## monoclinic TlMnCrS3 in No. 11
r2SCAN meta-GGA results
hole effective mass along the b axis: 0.46 m0
hole effective mass at 2° from the a axis: 48 m0

## hexagonal LaCo3Si2 in No. 191
r2SCAN meta-GGA results
interband imaginary permittivity ε″ at 3 eV: 11
interband imaginary permittivity ε″ at 5 eV: 8.0

## tetragonal La2Au3Zn4Al in No. 115
r2SCAN meta-GGA results
bulk elastic modulus: 91 GPa

## monoclinic Fe2PtO in No. 5
r2SCAN meta-GGA results
net magnetic moment μ: 1.93 μB/atom